1. Bi at the Σ11 (332) symmetric tilt grain boundary about [1-10] in bcc Mo, solute swapped for a Mo atom 1.9 Å from the plane of the boundary, one per 0.93 nm² of boundary area: r2SCAN (remark: this method missed its lab check) segregation energy relative to a substitutional site in bulk Mo (negative = favorable segregation) -0.55 eV